First-principles data

| crystal | symmetry | system | functional | remark | result |
|---|---|---|---|---|---|
| zinc-blende IrN | - | - | WC | - | DOS near E$_{F}$ (about ±0.2 eV) 0.615 states/eV per atom; mean Fermi velocity ⟨v$_{F}$⟩ 5.636 10⁵ m/s |
| SrLa$_{4}$Mg | P4/mmm | - | WC | - | cell volume per atom 35.5 Å^3/atom |
| TbTe | Fm$\bar{3}$m | biaxial ε$_{∥}$ = -1%, (110) plane | PBEsol | doubtful: the cells may be in different spin or electronic states, so their differences needn't come from the stated change | magnetic moment per atom 2.80 μ_B/atom |
| Nb$_{4}$Al$_{3}$ | P6/mmm | - | PET-OMAD-S (machine-learned potential) | - | lowest optical phonon frequency at Γ (imaginary shown as negative) 118.6 cm-1 |
| Ni$_{5}$CuGa$_{4}$ | P4/mmm | - | PBEsol | - | average nearest-neighbor distance ⟨d$_{NN}$⟩ 2.472 Å; a 2.905 Å; lattice constant c 13.90 Å; mean distance between the Ni site and its first-shell neighbors 2.571 Å |
| Pb5ZnS3Te3 | P3m1 | - | GW (G0W0 from r2SCAN) | - | theoretical energy band gap 0.97 eV |
| C$_{2}$H$_{2}$N$_{2}$S | Pnma | - | r2SCAN+rVV10 | - | theoretical energy band gap 2.40 eV |
| CuNbO$_{3}$ | P2$_{1}$/c | - | MACE-MPA-0+D3(BJ) (machine-learned potential) | - | lowest optical phonon frequency at Γ (imaginary shown as negative) 48.58 cm-1 |
| ReFeRhGe | F$\bar{4}$3m | - | PBEsol | - | lowest optical phonon frequency at Γ (imaginary shown as negative) 144.7 cm-1 |
| CdHgZnS$_{3}$ | P3m1 | - | PBEsol | - | directional harmonic mean hole mass ⟨1/m$_{h}$*⟩⁻¹ 0.185 m0; Hill-averaged shear modulus G$_{H}$ 19.91 GPa; modulus of elasticity (Hill average) 54.15 GPa; elastic stiffness constant C$_{11}$ 92.28 GPa; elastic stiffness constant C$_{12}$ 47.47 GPa |
| Hf3SnS7Se | P3m1 | - | B3PW91 | - | theoretical minimum vertical band gap 2.607 eV; median energy of optical excitations 6.462 eV |
| YB6 | Pm-3m | - | PBEsol | - | cell volume per atom 9.7 Å^3/atom |
| Au2Al2SeS3 | C2 | - | PBEsol | doubtful | a 11.63 Å; average Au-site bond length (4 nearest neighbors) 2.611 Å |
| Sr$_{4}$Pb$_{3}$O$_{10}$ | I4/mmm | in the Sr$_{4}$Sn$_{3}$O$_{10}$ lattice | WC | doubtful: the gap is so narrow that the bands may be crossed or inverted | theoretical energy band gap 0.07 eV |
| RuRhCo$_{6}$ | Pmm2 | biaxial ε$_{∥}$ = -2%, (001) plane | PBEsol | - | cell volume per atom 11.0 Å^3/atom |
| Ti$_{5}$W$_{4}$Ir | P4/mmm | - | PBEsol | - | DOS near E$_{F}$ (about ±0.2 eV) 1.218 states/eV per atom; Hill-averaged shear modulus G$_{H}$ 58.56 GPa; modulus of elasticity (Hill average) 161.0 GPa; elastic stiffness constant C$_{11}$ 277.4 GPa; elastic stiffness constant C$_{12}$ 195.8 GPa; elastic stiffness constant C$_{13}$ 170.8 GPa |
| ordered Ba$_{2.5}$Sr$_{1.5}$CaZn | I4mm | I4mm atomic arrangement with 53% mixed pairs | PET-OMat-S (machine-learned potential) | without LO-TO splitting | top zone-centre optical mode 119 cm-1 |
| ordered HfTe$_{0.25}$Se$_{0.75}$ | C2 | biaxial ε$_{∥}$ = -0.8%, (010) plane | r2SCAN | - | elastic strain energy 1.966 meV/atom; average of the two in-plane principal stresses (tension taken as positive) -1.951 GPa |
| PdNiGe2 | P21/m | at 12 GPa | PBEsol | - | cell volume per atom 13.6 Å^3/atom |
| rhombohedral InK2AsI6 | R3 | - | HSE06 | - | m$_{e}$* 0.21 m0 |
| ordered AlTa$_{0.5}$Nb$_{0.5}$O$_{4}$ | P$\bar{1}$ | - | B3PW91 | - | theoretical minimum vertical band gap 5.167 eV |
| PbHfO3 | P63/mmc | - | PBEsol | - | m$_{e}$* 0.45 m0 |
| Ni4BSi | P4/mmm | - | LDA | - | cell volume per atom 10.4 Å^3/atom |
| K$_{2}$CaTa$_{2}$O$_{7}$ | I4/mmm | - | PBEsol | - | directional harmonic mean hole mass ⟨1/m$_{h}$*⟩⁻¹ 1.903 m0; Hill-averaged shear modulus G$_{H}$ 60.41 GPa; modulus of elasticity (Hill average) 152.5 GPa; elastic stiffness constant C$_{11}$ 308.6 GPa; elastic stiffness constant C$_{12}$ 50.85 GPa |
| Sr$_{3}$In$_{2}$O$_{5}$Te | P4/mmm | - | PBEsol | - | elastic stiffness constant C$_{44}$ 28.87 GPa; Hill-averaged Poisson ratio 0.325; isotropic aggregate V$_{P}$ 4.617 km/s; transverse sound velocity v$_{t}$ of the polycrystalline aggregate 2.349 km/s; Θ$_{D}$ (elastic) 299.7 K |
| C$_{20}$H$_{16}$Br$_{4}$InS$_{8}$Se$_{8}$ | P$\bar{1}$ | under 1 GPa pressure | r2SCAN+D4 | - | DOS near E$_{F}$ (about ±0.4 eV) 0.065 states/eV per atom |
| Co$_{7}$In | Fm$\bar{3}$m | - | TASK | - | magnetic moment per atom 1.60 μ_B/atom |
| KCu$_{4}$S$_{3}$ | P4/mmm | biaxial ε$_{∥}$ = +1%, (001) plane | HSE03 | doubtful: the k-mesh, or the interpolation on it, may be too coarse | DOS near E$_{F}$ (about ±0.2 eV) 0.400 states/eV per atom |
| Hf2FeIn | P4/mmm | - | PBEsol | doubtful | cell volume per atom 18.1 Å^3/atom |
| CeRhNiSnSb | P4/nmm | - | PBEsol+SOC | - | theoretical energy band gap 0.00 eV |
| C$_{16}$H$_{10}$HgN$_{4}$S$_{4}$ | C2 | - | HSE06+D3(BJ) | - | theoretical energy band gap 3.20 eV |
| Au2GeSe3 | Cc | - | r2SCAN | doubtful | m$_{e}$* 1.10 m0 |